Relaxed structures from a DFT study of the reaction O-H* + TiCl4 → O-TiCl3* + HCl (first ligand exchange) on amorphous HfO2 with 6.7 OH per nm²

They can include metastable forms, forms that only their symmetry keeps from distorting, and reference structures, such as a clean host or a free molecule. Many lattices were held, and may come from another functional. Learned potentials proposed many of the starting structures, and made any amorphous part.

A slab (4 Cl, 14 H, 28 Hf, 63 O and 1 Ti atoms), relaxed in r2SCAN+rVV10 with the first 49 atoms held:
110
Lattice="11.0452 0 0 -0.3012 10.8186 0 0 0 27.5" pbc="T T F"
H 3.936 6.808 6
O 4.146 7.474 6.655
H 0.503 1.544 7.021
H 2.618 3.776 7.006
O 1.034 0.885 7.479
O 1.971 3.436 7.627
H 6.892 8.544 7.691
O 1.544 9.102 7.87
O 9.528 8.735 8.066
Hf 3.057 7.979 8.209
H 4.377 10.627 8.22
O 2.018 6.307 8.3
O 4.565 9.685 8.312
O 6.901 8.256 8.61
Hf -0.088 9.996 8.558
O 10.165 4.413 8.75
Hf 2.333 1.742 8.914
O 4.261 1.958 8.916
Hf 1.026 4.792 8.981
H 6.879 6.044 8.958
O 9.872 0.572 9.287
O 6.962 5.309 9.578
O 7.57 2.533 9.751
Hf 8.725 8.243 9.782
O 1.72 0.124 9.932
Hf 5.617 9.168 10.042
O 1.548 3.061 10.13
Hf 8.717 4.309 10.109
O 3.958 7.954 10.117
Hf 5.618 2.347 10.356
O 9.403 6.454 10.39
O 10.53 9.066 10.431
O 5.564 0.263 10.567
Hf 8.797 1.012 10.78
O 7.66 9.826 10.836
O 0.983 5.385 10.872
O 5.046 4.194 10.951
O 6.887 7.56 10.973
O 9.74 2.813 11.216
Hf 6.206 5.764 11.69
O 1.466 8.172 11.661
Hf 0.732 10.249 11.7
Hf -0.152 6.857 11.828
Hf 0.517 3.438 11.92
O 7.726 4.499 11.956
O 4.279 2.08 12.061
O 6.846 1.814 12.203
Hf 3.387 7.977 12.179
O 5.192 9.052 12.168
O 9.949 0.165 12.262
O 0.977 1.472 12.334
O 4.17 6.112 12.326
Hf 5.172 0.305 12.646
O 10.291 5.036 12.579
O 2.794 10.175 12.556
Hf 4.026 4.004 12.763
O 9.408 8.098 12.803
Hf 7.383 8.692 12.754
O 2.088 3.873 13.165
O 6.746 6.872 13.453
O 6.695 10.449 13.513
Hf 7.462 3.115 13.611
O 5.771 4.276 13.615
O 0.445 9.903 13.726
O 0.415 6.852 13.898
Hf 10.769 1.054 13.98
O -0.084 3.144 14.193
O 3.02 8.113 14.247
O 8.843 1.726 14.304
O 4.424 0.156 14.534
Hf 10.244 5.136 14.562
O 8.278 4.703 14.791
Hf 10.157 8.603 14.761
Hf 2.249 10.086 14.753
H 5.734 4.974 14.893
O 7.91 8.727 14.872
O 6.496 1.852 14.992
O 3.207 5.232 14.998
O 1.551 1.226 15.061
Hf 1.833 3.303 15.147
Hf 7.902 0.128 15.185
O 3.881 2.904 15.285
Hf 7.486 6.618 15.344
Hf 1.905 6.812 15.366
O 9.613 10.51 15.363
O 9.505 6.815 15.551
O 0.763 5.025 15.795
O 5.821 5.421 15.823
O 0.993 8.621 15.847
Hf 4.913 1.354 16.091
Hf 4.142 4.668 16.718
O 3.095 10.732 16.696
O 6.555 0.098 16.786
O 2.373 3.552 17.225
O 2.956 6.44 17.182
O 7.156 7.302 17.223
O 5.169 2.92 17.507
H 2.511 10.762 17.462
H 6.455 10.345 17.55
H 1.69 4.038 17.704
H 2.754 6.816 18.044
H 5.935 3.03 18.086
O 4.885 5.348 18.652
Cl 8.296 9.663 18.701
Cl 10.184 7.004 18.773
Ti 7.938 7.354 18.753
H 5.832 5.061 18.862
Cl 7.743 4.88 18.98
H 4.887 6.265 18.986
Cl 6.283 7.581 20.315

A slab (4 Cl, 14 H, 28 Hf, 63 O and 1 Ti atoms), relaxed in r2SCAN+rVV10 with the first 49 atoms held:
110
Lattice="11.0452 0 0 -0.3012 10.8186 0 0 0 27.5" pbc="T T F"
H 3.936 6.808 6
O 4.147 7.473 6.655
H 0.503 1.544 7.021
H 2.618 3.776 7.005
O 1.034 0.885 7.479
O 1.971 3.436 7.627
H 6.892 8.544 7.691
O 1.544 9.102 7.869
O 9.528 8.735 8.066
Hf 3.057 7.979 8.209
H 4.377 10.627 8.22
O 2.018 6.307 8.3
O 4.565 9.685 8.312
O 6.901 8.257 8.61
Hf -0.088 9.996 8.559
O 10.165 4.413 8.75
Hf 2.333 1.742 8.914
O 4.261 1.958 8.916
Hf 1.026 4.792 8.981
H 6.879 6.044 8.958
O 9.872 0.572 9.287
O 6.962 5.309 9.578
O 7.571 2.533 9.751
Hf 8.725 8.243 9.782
O 1.72 0.124 9.932
Hf 5.617 9.168 10.042
O 1.548 3.061 10.13
Hf 8.717 4.309 10.109
O 3.958 7.954 10.117
Hf 5.618 2.347 10.356
O 9.403 6.454 10.389
O 10.53 9.066 10.431
O 5.564 0.263 10.567
Hf 8.797 1.012 10.78
O 7.66 9.826 10.836
O 0.983 5.385 10.872
O 5.046 4.194 10.951
O 6.887 7.56 10.973
O 9.74 2.813 11.215
Hf 6.206 5.764 11.69
O 1.466 8.172 11.661
Hf 0.733 10.249 11.7
Hf -0.152 6.857 11.828
Hf 0.517 3.438 11.92
O 7.726 4.499 11.956
O 4.279 2.079 12.061
O 6.846 1.814 12.203
Hf 3.387 7.977 12.179
O 5.192 9.052 12.168
O 9.958 0.17 12.261
O 0.982 1.476 12.333
O 4.179 6.118 12.326
Hf 5.17 0.307 12.64
O 10.291 5.037 12.581
O 2.798 10.178 12.556
Hf 4.018 4.003 12.755
O 9.401 8.114 12.794
Hf 7.38 8.683 12.763
O 2.082 3.871 13.155
O 6.781 6.85 13.487
O 6.692 10.448 13.51
Hf 7.485 3.125 13.6
O 5.778 4.251 13.57
O 0.45 9.916 13.726
O 0.402 6.869 13.892
Hf 10.786 1.064 13.981
O -0.079 3.154 14.209
O 3.036 8.124 14.249
O 8.855 1.726 14.278
O 4.434 0.18 14.531
Hf 10.229 5.155 14.565
Hf 10.154 8.612 14.744
O 8.277 4.706 14.782
H 5.78 4.857 14.826
Hf 2.255 10.103 14.753
O 7.908 8.746 14.892
O 6.526 1.87 15.027
O 3.196 5.219 14.966
O 1.569 1.236 15.057
Hf 7.909 0.145 15.167
Hf 1.845 3.33 15.15
O 3.89 2.902 15.273
Hf 7.439 6.641 15.414
Hf 1.914 6.82 15.359
O 9.616 10.523 15.379
O 9.479 6.846 15.537
O 0.754 5.05 15.802
O 5.855 5.291 15.764
O 0.991 8.629 15.839
Hf 4.919 1.379 16.091
H 5.561 8.389 16.53
Hf 4.173 4.721 16.712
O 3.142 10.704 16.681
O 6.597 0.097 16.804
O 6.139 7.66 16.793
O 2.967 6.467 17.134
O 2.392 3.599 17.221
H 2.69 10.557 17.519
O 5.116 2.923 17.56
H 6.424 10.337 17.579
H 1.718 4.128 17.668
Cl 8.028 5.878 17.947
H 3.192 7.05 17.88
H 5.928 3.057 18.061
O 5.065 5.623 18.446
Ti 6.24 7.279 18.768
Cl 4.344 8.581 19.014
Cl 7.647 9.075 19.041
H 5.123 5.105 19.258
Cl 6.455 6.535 20.874

A slab (4 Cl, 14 H, 28 Hf, 63 O and 1 Ti atoms), relaxed in r2SCAN+rVV10 with the first 49 atoms held:
110
Lattice="11.0452 0 0 -0.3012 10.8186 0 0 0 27.5" pbc="T T F"
H 3.936 6.808 6
O 4.147 7.473 6.655
H 0.503 1.544 7.021
H 2.618 3.776 7.005
O 1.034 0.885 7.479
O 1.971 3.436 7.627
H 6.892 8.544 7.691
O 1.544 9.102 7.869
O 9.528 8.735 8.066
Hf 3.057 7.979 8.209
H 4.377 10.627 8.22
O 2.018 6.307 8.3
O 4.565 9.685 8.312
O 6.901 8.257 8.61
Hf -0.088 9.996 8.559
O 10.165 4.413 8.75
Hf 2.333 1.742 8.914
O 4.261 1.958 8.916
Hf 1.026 4.792 8.981
H 6.879 6.044 8.958
O 9.872 0.572 9.287
O 6.962 5.309 9.578
O 7.571 2.533 9.751
Hf 8.725 8.243 9.782
O 1.72 0.124 9.932
Hf 5.617 9.168 10.042
O 1.548 3.061 10.13
Hf 8.717 4.309 10.109
O 3.958 7.954 10.117
Hf 5.618 2.347 10.356
O 9.403 6.454 10.389
O 10.53 9.066 10.431
O 5.564 0.263 10.567
Hf 8.797 1.012 10.78
O 7.66 9.826 10.836
O 0.983 5.385 10.872
O 5.046 4.194 10.951
O 6.887 7.56 10.973
O 9.74 2.813 11.215
Hf 6.206 5.764 11.69
O 1.466 8.172 11.661
Hf 0.733 10.249 11.7
Hf -0.152 6.857 11.828
Hf 0.517 3.438 11.92
O 7.726 4.499 11.956
O 4.279 2.079 12.061
O 6.846 1.814 12.203
Hf 3.387 7.977 12.179
O 5.192 9.052 12.168
O 9.982 0.177 12.24
O 1.005 1.488 12.34
O 4.167 6.115 12.325
Hf 5.163 0.295 12.634
O 10.332 5.044 12.624
O 2.791 10.195 12.559
Hf 7.403 8.691 12.75
Hf 4.032 3.975 12.801
O 9.407 8.078 12.875
O 2.076 3.964 13.149
O 6.709 6.902 13.422
O 6.726 10.454 13.495
Hf 7.489 3.143 13.566
O 5.807 4.321 13.582
O 0.442 9.9 13.739
Hf 10.798 1.077 13.975
O 0.365 6.876 13.982
O -0.041 3.16 14.225
O 3.021 8.116 14.229
O 8.867 1.772 14.26
O 4.494 0.075 14.54
O 8.296 4.822 14.623
Hf 10.301 5.115 14.627
H 5.723 5.03 14.772
Hf 2.264 10.096 14.752
O 3.905 2.822 14.925
Hf 10.194 8.632 14.873
O 7.909 8.692 14.918
O 6.55 1.893 15.009
O 3.276 5.253 15.042
O 1.569 1.229 15.066
Hf 1.914 3.329 15.121
Hf 7.9 0.182 15.15
Hf 7.506 6.614 15.268
O 9.598 10.558 15.309
Hf 1.958 6.817 15.39
O 5.845 5.495 15.709
O 0.875 5.028 15.795
O 9.551 6.79 15.814
O 1.051 8.665 15.857
Hf 4.877 1.435 15.988
O 3.112 10.809 16.694
O 6.545 0.117 16.755
Hf 4.273 4.868 16.82
O 3.122 6.628 17.136
O 2.608 3.536 17.171
O 7.395 6.876 17.326
H 6.151 10.174 17.339
H 2.787 0.086 17.421
O 5.25 3.021 17.388
Cl 9.213 4.322 17.47
H 6.17 3.14 17.659
H 1.901 3.917 17.713
H 6.618 6.491 17.835
Cl 9.503 8.969 17.807
Ti 9.263 6.661 17.97
H 3.054 7.063 17.991
O 5.25 5.711 18.401
Cl 0.42 6.48 18.553
H 5.6 5.239 19.163
Cl 8.445 6.467 20.029

A slab (4 Cl, 14 H, 28 Hf, 63 O and 1 Ti atoms), relaxed in r2SCAN+rVV10 with the first 49 atoms held:
110
Lattice="11.0452 0 0 -0.3012 10.8186 0 0 0 27.5" pbc="T T F"
H 3.936 6.808 6
O 4.147 7.473 6.655
H 0.503 1.544 7.021
H 2.618 3.776 7.005
O 1.034 0.885 7.479
O 1.971 3.436 7.627
H 6.892 8.544 7.691
O 1.544 9.102 7.869
O 9.528 8.735 8.066
Hf 3.057 7.979 8.209
H 4.377 10.627 8.22
O 2.018 6.307 8.3
O 4.565 9.685 8.312
O 6.901 8.257 8.61
Hf -0.088 9.996 8.559
O 10.165 4.413 8.75
Hf 2.333 1.742 8.914
O 4.261 1.958 8.916
Hf 1.026 4.792 8.981
H 6.879 6.044 8.958
O 9.872 0.572 9.287
O 6.962 5.309 9.578
O 7.571 2.533 9.751
Hf 8.725 8.243 9.782
O 1.72 0.124 9.932
Hf 5.617 9.168 10.042
O 1.548 3.061 10.13
Hf 8.717 4.309 10.109
O 3.958 7.954 10.117
Hf 5.618 2.347 10.356
O 9.403 6.454 10.389
O 10.53 9.066 10.431
O 5.564 0.263 10.567
Hf 8.797 1.012 10.78
O 7.66 9.826 10.836
O 0.983 5.385 10.872
O 5.046 4.194 10.951
O 6.887 7.56 10.973
O 9.74 2.813 11.215
Hf 6.206 5.764 11.69
O 1.466 8.172 11.661
Hf 0.733 10.249 11.7
Hf -0.152 6.857 11.828
Hf 0.517 3.438 11.92
O 7.726 4.499 11.956
O 4.279 2.079 12.061
O 6.846 1.814 12.203
Hf 3.387 7.977 12.179
O 5.192 9.052 12.168
O 9.975 0.17 12.243
O 0.993 1.479 12.333
O 4.161 6.111 12.31
Hf 5.158 0.296 12.636
O 10.335 5.038 12.622
O 2.797 10.19 12.554
Hf 4.019 4.009 12.764
Hf 7.397 8.684 12.753
O 9.402 8.073 12.872
O 2.085 3.877 13.159
O 6.698 6.891 13.42
O 6.717 10.445 13.502
Hf 7.478 3.128 13.579
O 5.781 4.277 13.581
O 0.447 9.895 13.737
Hf 10.803 1.072 13.974
O 0.367 6.876 13.968
O 8.868 1.758 14.25
O -0.049 3.152 14.242
O 3.042 8.118 14.225
O 4.468 0.132 14.539
O 8.28 4.816 14.622
Hf 10.292 5.106 14.626
H 5.705 5.033 14.765
Hf 2.265 10.099 14.754
Hf 10.201 8.616 14.868
O 7.902 8.677 14.923
O 6.561 1.868 15.038
O 3.265 5.223 14.97
Hf 7.915 0.168 15.148
O 1.588 1.222 15.058
O 3.93 2.878 15.221
Hf 1.907 3.327 15.161
Hf 7.497 6.598 15.273
O 9.608 10.544 15.31
Hf 1.978 6.804 15.372
O 5.824 5.487 15.695
O 0.877 5.052 15.765
O 9.549 6.78 15.801
O 1.055 8.649 15.85
Hf 4.93 1.368 16.076
O 3.135 10.735 16.707
O 6.588 0.048 16.775
Hf 4.256 4.729 16.758
O 3.138 6.535 17.114
O 2.456 3.638 17.232
O 7.423 6.717 17.349
Cl 9.388 4.277 17.407
H 6.237 10.097 17.352
O 5.152 2.893 17.509
H 2.533 10.782 17.458
H 1.755 4.151 17.664
H 6.671 6.236 17.828
Cl 9.45 8.918 17.811
Ti 9.295 6.596 17.958
H 2.888 6.899 17.969
H 5.754 3.072 18.239
O 5.34 5.438 18.354
Cl 0.479 6.515 18.551
H 5.061 5.931 19.128
Cl 8.531 6.361 20.029

A slab (4 Cl, 14 H, 28 Hf, 63 O and 1 Ti atoms), relaxed in r2SCAN+rVV10 with the first 49 atoms held:
110
Lattice="11.0452 0 0 -0.3012 10.8186 0 0 0 27.5" pbc="T T F"
H 3.936 6.808 6
O 4.146 7.474 6.655
H 0.503 1.544 7.021
H 2.618 3.776 7.006
O 1.034 0.885 7.479
O 1.971 3.436 7.627
H 6.892 8.544 7.691
O 1.544 9.102 7.87
O 9.528 8.735 8.066
Hf 3.057 7.979 8.209
H 4.377 10.627 8.22
O 2.018 6.307 8.3
O 4.565 9.685 8.312
O 6.901 8.256 8.61
Hf -0.088 9.996 8.558
O 10.165 4.413 8.75
Hf 2.333 1.742 8.914
O 4.261 1.958 8.916
Hf 1.026 4.792 8.981
H 6.879 6.044 8.958
O 9.872 0.572 9.287
O 6.962 5.309 9.578
O 7.57 2.533 9.751
Hf 8.725 8.243 9.782
O 1.72 0.124 9.932
Hf 5.617 9.168 10.042
O 1.548 3.061 10.13
Hf 8.717 4.309 10.109
O 3.958 7.954 10.117
Hf 5.618 2.347 10.356
O 9.403 6.454 10.39
O 10.53 9.066 10.431
O 5.564 0.263 10.567
Hf 8.797 1.012 10.78
O 7.66 9.826 10.836
O 0.983 5.385 10.872
O 5.046 4.194 10.951
O 6.887 7.56 10.973
O 9.74 2.813 11.216
Hf 6.206 5.764 11.69
O 1.466 8.172 11.661
Hf 0.732 10.249 11.7
Hf -0.152 6.857 11.828
Hf 0.517 3.438 11.92
O 7.726 4.499 11.956
O 4.279 2.08 12.061
O 6.846 1.814 12.203
Hf 3.387 7.977 12.179
O 5.192 9.052 12.168
O 9.972 0.169 12.246
O 0.989 1.476 12.33
O 4.159 6.109 12.306
Hf 5.157 0.297 12.636
O 10.339 5.037 12.624
O 2.799 10.187 12.555
Hf 4.012 4.018 12.752
Hf 7.398 8.687 12.751
O 9.402 8.071 12.867
O 2.086 3.847 13.161
O 6.691 6.894 13.417
O 6.714 10.445 13.504
Hf 7.472 3.126 13.584
O 5.769 4.263 13.583
O 0.448 9.894 13.735
Hf 10.806 1.073 13.977
O 0.367 6.875 13.972
O 8.867 1.757 14.25
O 3.041 8.109 14.225
O -0.049 3.153 14.253
O 4.464 0.142 14.539
O 8.276 4.82 14.612
Hf 10.291 5.106 14.629
H 5.688 5.045 14.762
Hf 2.264 10.095 14.752
Hf 10.206 8.612 14.862
O 7.907 8.68 14.913
O 3.254 5.191 14.962
Hf 7.921 0.163 15.149
O 1.595 1.22 15.056
O 6.563 1.862 15.054
Hf 1.909 3.334 15.177
O 3.932 2.872 15.305
Hf 7.49 6.6 15.268
O 9.615 10.542 15.309
Hf 1.987 6.799 15.39
O 5.815 5.493 15.688
O 0.873 5.054 15.776
O 9.541 6.782 15.804
O 1.056 8.646 15.848
Hf 4.938 1.341 16.097
O 3.143 10.703 16.71
O 6.607 0.034 16.788
Hf 4.272 4.688 16.764
O 3.193 6.526 17.08
O 2.455 3.646 17.256
O 7.401 6.766 17.336
Cl 9.344 4.281 17.395
H 6.278 10.079 17.363
H 2.55 10.714 17.469
O 5.194 2.864 17.554
H 1.769 4.169 17.699
H 6.629 6.336 17.825
Cl 9.434 8.935 17.824
Ti 9.283 6.614 17.946
H 3.207 6.938 17.949
H 5.963 2.976 18.122
O 5.278 5.531 18.35
Cl 0.459 6.527 18.501
H 5.546 5.115 19.172
Cl 8.503 6.33 20.012

A slab (4 Cl, 14 H, 28 Hf, 63 O and 1 Ti atoms), relaxed in r2SCAN+rVV10 with the first 49 atoms held:
110
Lattice="11.0452 0 0 -0.3012 10.8186 0 0 0 27.5" pbc="T T F"
H 3.936 6.808 6
O 4.147 7.473 6.655
H 0.503 1.544 7.021
H 2.618 3.776 7.005
O 1.034 0.885 7.479
O 1.971 3.436 7.627
H 6.892 8.544 7.691
O 1.544 9.102 7.869
O 9.528 8.735 8.066
Hf 3.057 7.979 8.209
H 4.377 10.627 8.22
O 2.018 6.307 8.3
O 4.565 9.685 8.312
O 6.901 8.257 8.61
Hf -0.088 9.996 8.559
O 10.165 4.413 8.75
Hf 2.333 1.742 8.914
O 4.261 1.958 8.916
Hf 1.026 4.792 8.981
H 6.879 6.044 8.958
O 9.872 0.572 9.287
O 6.962 5.309 9.578
O 7.571 2.533 9.751
Hf 8.725 8.243 9.782
O 1.72 0.124 9.932
Hf 5.617 9.168 10.042
O 1.548 3.061 10.13
Hf 8.717 4.309 10.109
O 3.958 7.954 10.117
Hf 5.618 2.347 10.356
O 9.403 6.454 10.389
O 10.53 9.066 10.431
O 5.564 0.263 10.567
Hf 8.797 1.012 10.78
O 7.66 9.826 10.836
O 0.983 5.385 10.872
O 5.046 4.194 10.951
O 6.887 7.56 10.973
O 9.74 2.813 11.215
Hf 6.206 5.764 11.69
O 1.466 8.172 11.661
Hf 0.733 10.249 11.7
Hf -0.152 6.857 11.828
Hf 0.517 3.438 11.92
O 7.726 4.499 11.956
O 4.279 2.079 12.061
O 6.846 1.814 12.203
Hf 3.387 7.977 12.179
O 5.192 9.052 12.168
O 9.938 0.16 12.267
O 0.969 1.471 12.336
O 4.179 6.125 12.333
Hf 5.169 0.314 12.64
O 10.285 5.034 12.578
O 2.783 10.159 12.564
Hf 7.393 8.704 12.743
Hf 4.048 4.016 12.798
O 9.413 8.111 12.776
O 2.088 3.874 13.175
O 6.8 6.854 13.437
O 6.685 10.452 13.506
Hf 7.42 3.144 13.621
O 5.774 4.286 13.632
O 0.435 9.907 13.723
O 0.407 6.858 13.89
Hf 10.749 1.054 13.978
O 10.955 3.139 14.202
O 8.829 1.725 14.292
O 3.105 8.104 14.28
O 4.407 0.174 14.521
Hf 10.227 5.139 14.555
Hf 10.142 8.601 14.731
O 8.264 4.706 14.812
O 7.945 8.748 14.847
Hf 2.235 10.1 14.753
O 3.284 5.244 14.979
O 1.547 1.211 15.064
O 6.517 1.848 15.06
Hf 1.834 3.279 15.138
H 4.694 7.834 15.068
Hf 7.896 0.128 15.172
O 3.871 2.871 15.287
Hf 7.406 6.62 15.331
Hf 1.915 6.787 15.361
O 9.614 10.516 15.387
O 9.447 6.82 15.503
O 5.467 7.739 15.678
O 0.772 5.034 15.768
O 1.005 8.604 15.821
Hf 4.911 1.328 16.108
O 6.146 5.232 16.358
H 5.171 7.99 16.583
Hf 4.136 4.633 16.734
O 3.129 10.654 16.684
O 6.55 0.007 16.785
H 6.731 4.584 16.794
O 2.931 6.42 17.136
O 2.356 3.564 17.211
H 6.119 10.065 17.376
H 2.662 10.518 17.515
O 5.079 2.839 17.55
H 1.705 4.085 17.697
Cl 7.727 7.441 17.828
H 3.135 6.938 17.93
H 5.658 2.991 18.314
O 4.663 5.301 18.666
Cl 4.829 8.329 18.673
Cl 7.514 4.412 19.035
Ti 6.015 6.217 19.15
Cl 5.991 6.48 21.326

A slab (3 Cl, 13 H, 28 Hf, 63 O and 1 Ti atoms), relaxed in r2SCAN+rVV10 with the first 49 atoms held:
108
Lattice="11.0452 0 0 -0.3012 10.8186 0 0 0 27.5" pbc="T T F"
H 3.936 6.808 6
O 4.147 7.473 6.655
H 0.503 1.544 7.021
H 2.618 3.776 7.005
O 1.034 0.885 7.479
O 1.971 3.436 7.627
H 6.892 8.544 7.691
O 1.544 9.102 7.869
O 9.528 8.735 8.066
Hf 3.057 7.979 8.209
H 4.377 10.627 8.22
O 2.018 6.307 8.3
O 4.565 9.685 8.312
O 6.901 8.257 8.61
Hf -0.088 9.996 8.559
O 10.165 4.413 8.75
Hf 2.333 1.742 8.914
O 4.261 1.958 8.916
Hf 1.026 4.792 8.981
H 6.879 6.044 8.958
O 9.872 0.572 9.287
O 6.962 5.309 9.578
O 7.571 2.533 9.751
Hf 8.725 8.243 9.782
O 1.72 0.124 9.932
Hf 5.617 9.168 10.042
O 1.548 3.061 10.13
Hf 8.717 4.309 10.109
O 3.958 7.954 10.117
Hf 5.618 2.347 10.356
O 9.403 6.454 10.389
O 10.53 9.066 10.431
O 5.564 0.263 10.567
Hf 8.797 1.012 10.78
O 7.66 9.826 10.836
O 0.983 5.385 10.872
O 5.046 4.194 10.951
O 6.887 7.56 10.973
O 9.74 2.813 11.215
Hf 6.206 5.764 11.69
O 1.466 8.172 11.661
Hf 0.733 10.249 11.7
Hf -0.152 6.857 11.828
Hf 0.517 3.438 11.92
O 7.726 4.499 11.956
O 4.279 2.079 12.061
O 6.846 1.814 12.203
Hf 3.387 7.977 12.179
O 5.192 9.052 12.168
O 9.956 0.167 12.263
O 0.98 1.475 12.334
O 4.181 6.118 12.33
Hf 5.163 0.303 12.638
O 10.292 5.037 12.58
O 2.799 10.177 12.553
Hf 4.019 4.002 12.758
O 9.407 8.112 12.789
Hf 7.383 8.684 12.759
O 2.083 3.873 13.153
O 6.791 6.852 13.484
O 6.688 10.449 13.509
Hf 7.474 3.129 13.605
O 5.773 4.26 13.587
O 0.451 9.919 13.726
O 0.406 6.868 13.892
Hf 10.785 1.065 13.982
O -0.079 3.156 14.209
O 3.031 8.122 14.249
O 8.851 1.727 14.274
O 4.429 0.183 14.528
Hf 10.232 5.153 14.564
Hf 10.16 8.616 14.736
O 8.277 4.711 14.779
H 5.725 4.959 14.835
Hf 2.255 10.102 14.756
O 7.921 8.747 14.871
O 6.536 1.866 15.044
O 3.177 5.212 14.983
O 1.569 1.235 15.058
Hf 7.904 0.147 15.162
Hf 1.843 3.334 15.15
O 3.89 2.903 15.271
Hf 7.472 6.64 15.408
Hf 1.913 6.818 15.365
O 9.613 10.525 15.382
O 9.5 6.851 15.55
O 0.747 5.053 15.806
O 5.797 5.405 15.76
O 0.99 8.635 15.84
Hf 4.913 1.378 16.089
Hf 4.154 4.699 16.742
H 5.749 8.295 16.732
O 3.146 10.697 16.685
O 6.574 0.066 16.802
O 6.482 7.709 16.968
O 2.359 3.599 17.223
O 2.961 6.476 17.151
O 5.084 2.9 17.548
H 6.166 10.213 17.491
H 2.687 10.561 17.52
H 1.681 4.131 17.659
Cl 8.08 5.647 17.918
H 3.175 7.051 17.902
H 5.662 3.038 18.305
O 5.023 5.505 18.467
Ti 6.137 6.771 18.729
Cl 4.664 8.602 18.978
Cl 6.854 6.778 20.831

A slab (3 Cl, 13 H, 28 Hf, 63 O and 1 Ti atoms), relaxed in r2SCAN+rVV10 with the first 49 atoms held:
108
Lattice="11.0452 0 0 -0.3012 10.8186 0 0 0 27.5" pbc="T T F"
H 3.936 6.808 6
O 4.147 7.473 6.655
H 0.503 1.544 7.021
H 2.618 3.776 7.005
O 1.034 0.885 7.479
O 1.971 3.436 7.627
H 6.892 8.544 7.691
O 1.544 9.102 7.869
O 9.528 8.735 8.066
Hf 3.057 7.979 8.209
H 4.377 10.627 8.22
O 2.018 6.307 8.3
O 4.565 9.685 8.312
O 6.901 8.257 8.61
Hf -0.088 9.996 8.559
O 10.165 4.413 8.75
Hf 2.333 1.742 8.914
O 4.261 1.958 8.916
Hf 1.026 4.792 8.981
H 6.879 6.044 8.958
O 9.872 0.572 9.287
O 6.962 5.309 9.578
O 7.571 2.533 9.751
Hf 8.725 8.243 9.782
O 1.72 0.124 9.932
Hf 5.617 9.168 10.042
O 1.548 3.061 10.13
Hf 8.717 4.309 10.109
O 3.958 7.954 10.117
Hf 5.618 2.347 10.356
O 9.403 6.454 10.389
O 10.53 9.066 10.431
O 5.564 0.263 10.567
Hf 8.797 1.012 10.78
O 7.66 9.826 10.836
O 0.983 5.385 10.872
O 5.046 4.194 10.951
O 6.887 7.56 10.973
O 9.74 2.813 11.215
Hf 6.206 5.764 11.69
O 1.466 8.172 11.661
Hf 0.733 10.249 11.7
Hf -0.152 6.857 11.828
Hf 0.517 3.438 11.92
O 7.726 4.499 11.956
O 4.279 2.079 12.061
O 6.846 1.814 12.203
Hf 3.387 7.977 12.179
O 5.192 9.052 12.168
O 9.948 0.165 12.267
O 0.973 1.472 12.334
O 4.173 6.113 12.323
Hf 5.158 0.304 12.642
O 10.296 5.035 12.587
O 2.797 10.175 12.551
Hf 7.382 8.702 12.748
Hf 4.019 4.009 12.759
O 9.404 8.095 12.803
O 2.085 3.856 13.16
O 6.75 6.874 13.455
O 6.684 10.452 13.511
Hf 7.475 3.114 13.605
O 5.777 4.257 13.585
O 0.448 9.906 13.73
O 0.395 6.863 13.908
Hf 10.787 1.058 13.989
O -0.076 3.152 14.222
O 3.029 8.116 14.241
O 8.855 1.725 14.291
O 4.417 0.19 14.528
Hf 10.245 5.148 14.573
O 8.282 4.711 14.792
H 5.762 4.906 14.846
Hf 10.162 8.595 14.758
Hf 2.254 10.093 14.763
O 7.917 8.738 14.864
O 6.521 1.863 15.021
O 3.211 5.2 14.971
O 1.572 1.228 15.058
Hf 7.908 0.136 15.171
Hf 1.86 3.322 15.163
O 3.899 2.892 15.316
Hf 7.458 6.643 15.338
Hf 1.936 6.807 15.368
O 9.618 10.51 15.382
O 9.481 6.825 15.607
O 0.767 5.046 15.807
O 5.852 5.356 15.773
O 0.998 8.615 15.846
Hf 4.927 1.349 16.105
Hf 4.185 4.703 16.742
O 3.146 10.685 16.687
O 6.621 0.116 16.818
O 2.981 6.44 17.137
O 6.762 7.405 17.098
O 2.388 3.606 17.237
H 2.753 10.466 17.538
O 5.12 2.896 17.575
H 6.405 10.322 17.576
H 1.719 4.146 17.676
H 3.197 7.025 17.892
H 5.853 2.935 18.196
O 5.098 5.607 18.451
Ti 6.228 7.36 18.726
H 5.42 5.017 19.143
Cl 4.187 8.414 19.091
Cl 7.298 9.301 19.375
Cl 7.507 6.026 20.039
